Computed values

ScPtCo2 (P4/mmm) by DFT (r2SCAN) → bulk modulus K 156 GPa
Al5Sc3 (Cmmm) by PET-OMAD-S (machine-learned potential) → bulk modulus K 66 GPa